formula  symmetry  theory  average volume per atom [Å³ per atom]
Ag2ZnIn  Fmmm  DFT-HSE06  18.2